Compound; Space group; Functional; Result
K2Br3F6; C2/c; DFT (r2SCAN); "minimum bromine–fluorine bond distance d_min 1.93 angstrom; minimum potassium–fluorine bond distance d_min 2.62 angstrom"
Ag2HgRuF8; P2/m; DFT (r2SCAN); "minimum ruthenium–fluorine bond distance d_min 1.89 angstrom; minimum mercury–fluorine bond distance d_min 2.05 angstrom; minimum silver–fluorine bond distance d_min 2.39 angstrom"
C6H10O; P2_12_12_1; r2SCAN+rVV10; "minimum carbon–hydrogen bond distance d_min 1.09 angstrom; minimum carbon–oxygen bond distance d_min 1.22 angstrom"
Ba4Zn3Ga; Pmm2; DFT (r2SCAN); "shortest Zn–Zn bond length 2.47 angstrom; minimum zinc–gallium bond distance d_min 2.48 angstrom; minimum barium–zinc bond distance d_min 3.42 angstrom"
ZrRh4Al3; R-3m; DFT (r2SCAN); "minimum rhodium–aluminum bond distance d_min 2.54 angstrom; minimum zirconium–rhodium bond distance d_min 2.70 angstrom"
Zr3Pd2CuAl3; P-62m; DFT (r2SCAN); "minimum copper–aluminum bond distance d_min 2.50 angstrom; minimum palladium–aluminum bond distance d_min 2.72 angstrom; minimum zirconium–palladium bond distance d_min 2.81 angstrom"
Ca4ZrTa3N8; R-3m; DFT (r2SCAN); "minimum tantalum–nitrogen bond distance d_min 2.17 angstrom; minimum zirconium–nitrogen bond distance d_min 2.23 angstrom; minimum calcium–nitrogen bond distance d_min 2.40 angstrom"
Fr5PuO6; C2/m; r2SCAN+rVV10; "minimum plutonium–oxygen bond distance d_min 2.01 angstrom; minimum francium–oxygen bond distance d_min 2.94 angstrom"
ZnPtPuO6; P-31c; DFT (r2SCAN); "minimum platinum–oxygen bond distance d_min 2.01 angstrom; minimum plutonium–oxygen bond distance d_min 2.08 angstrom; minimum zinc–oxygen bond distance d_min 2.12 angstrom"
C17H15N2O3P; P-1; r2SCAN+rVV10; "minimum hydrogen–nitrogen bond distance d_min 1.02 angstrom; minimum carbon–hydrogen bond distance d_min 1.08 angstrom; minimum carbon–oxygen bond distance d_min 1.23 angstrom; shortest C–C bond length 1.36 angstrom; minimum phosphorus–oxygen bond distance d_min 1.49 angstrom"
Sr2MgWN4; Pmmn; DFT (r2SCAN); "minimum tungsten–nitrogen bond distance d_min 1.86 angstrom; minimum magnesium–nitrogen bond distance d_min 2.06 angstrom; minimum strontium–nitrogen bond distance d_min 2.51 angstrom"
CaGdAgF6; P-6; DFT (r2SCAN); "minimum silver–fluorine bond distance d_min 2.32 angstrom; minimum gadolinium–fluorine bond distance d_min 2.33 angstrom; minimum calcium–fluorine bond distance d_min 2.37 angstrom"
La11Mg9Ag4; Cmmm; DFT (r2SCAN); "minimum lanthanum–silver bond distance d_min 3.16 angstrom; shortest Mg–Mg bond length 3.18 angstrom; minimum magnesium–silver bond distance d_min 3.23 angstrom; minimum lanthanum–magnesium bond distance d_min 3.42 angstrom"
CaAuZn2Ge; I4mm; DFT (r2SCAN); "minimum gold–germanium bond distance d_min 2.53 angstrom; minimum zinc–germanium bond distance d_min 2.53 angstrom; minimum calcium–germanium bond distance d_min 3.19 angstrom"
ScTiRu2; P4/mmm; DFT (r2SCAN); "minimum scandium–ruthenium bond distance d_min 2.71 angstrom; minimum titanium–ruthenium bond distance d_min 2.71 angstrom"
Zr4Co3Ru; Pmmm; DFT (r2SCAN); "minimum zirconium–cobalt bond distance d_min 2.77 angstrom; minimum zirconium–ruthenium bond distance d_min 2.79 angstrom"
C10H12MnN2O8S2; P2_1/c; r2SCAN+rVV10; "minimum hydrogen–oxygen bond distance d_min 0.98 angstrom; minimum hydrogen–carbon bond distance d_min 1.08 angstrom; minimum nitrogen–carbon bond distance d_min 1.34 angstrom; shortest C–C bond length 1.39 angstrom; minimum oxygen–sulfur bond distance d_min 1.46 angstrom; minimum manganese–oxygen bond distance d_min 2.16 angstrom"
La3Pt7Au2; R-3m; DFT (r2SCAN); "shortest Pt–Pt bond length 2.72 angstrom; minimum platinum–gold bond distance d_min 2.79 angstrom; minimum lanthanum–platinum bond distance d_min 3.12 angstrom; minimum lanthanum–gold bond distance d_min 3.19 angstrom"
BaCaGa2Si2; P63/mmc; DFT (r2SCAN); "minimum gallium–silicon bond distance d_min 2.41 angstrom; minimum calcium–silicon bond distance d_min 3.19 angstrom; minimum barium–gallium bond distance d_min 3.45 angstrom"
Ca2AgAl; P4/mmm; DFT (r2SCAN); "minimum calcium–silver bond distance d_min 3.18 angstrom; minimum calcium–aluminum bond distance d_min 3.25 angstrom"
TiMoRe; Cmcm; DFT (r2SCAN); "minimum molybdenum–rhenium bond distance d_min 2.65 angstrom; minimum titanium–rhenium bond distance d_min 2.69 angstrom"
Na2Pt3In; R-3m; DFT (r2SCAN); "minimum platinum–indium bond distance d_min 2.70 angstrom; shortest Na–Na bond length 3.11 angstrom"
KTaSiO5; C2/c; DFT (r2SCAN); "minimum silicon–oxygen bond distance d_min 1.64 angstrom; minimum tantalum–oxygen bond distance d_min 1.93 angstrom; minimum potassium–oxygen bond distance d_min 2.46 angstrom"
Rb3CeTb2S6; C2/m; r2SCAN+rVV10; "minimum terbium–sulfur bond distance d_min 2.78 angstrom; minimum cerium–sulfur bond distance d_min 2.86 angstrom; minimum rubidium–sulfur bond distance d_min 3.28 angstrom"
PrAuAl; Pnma; DFT (r2SCAN); "minimum gold–aluminum bond distance d_min 2.67 angstrom; minimum praseodymium–gold bond distance d_min 3.13 angstrom"
C11H8Br2; P-1; r2SCAN+rVV10; "minimum carbon–hydrogen bond distance d_min 1.08 angstrom; shortest C–C bond length 1.37 angstrom; minimum carbon–bromine bond distance d_min 1.91 angstrom"
CaAl6; P4/nbm; DFT (r2SCAN); "shortest Al–Al bond length 2.60 angstrom; minimum calcium–aluminum bond distance d_min 3.21 angstrom"
La2Pt4CuAl3; P-4m2; DFT (r2SCAN); "minimum platinum–aluminum bond distance d_min 2.50 angstrom; minimum platinum–copper bond distance d_min 2.58 angstrom; minimum lanthanum–platinum bond distance d_min 3.21 angstrom"
BaCa2V2O8; R-3m; DFT (r2SCAN); "minimum vanadium–oxygen bond distance d_min 1.71 angstrom; minimum calcium–oxygen bond distance d_min 2.39 angstrom; minimum barium–oxygen bond distance d_min 2.66 angstrom"
Ca4Ga2N; I4_1/amd; DFT (r2SCAN); "minimum calcium–nitrogen bond distance d_min 2.35 angstrom; shortest Ga–Ga bond length 2.99 angstrom"
KSc(SeO4)2; C2/m; DFT (r2SCAN); "minimum selenium–oxygen bond distance d_min 1.61 angstrom; minimum scandium–oxygen bond distance d_min 2.06 angstrom; minimum potassium–oxygen bond distance d_min 2.85 angstrom"
Co6Ga5Ge; Cmmm; DFT (r2SCAN); "minimum cobalt–germanium bond distance d_min 2.44 angstrom; minimum cobalt–gallium bond distance d_min 2.45 angstrom"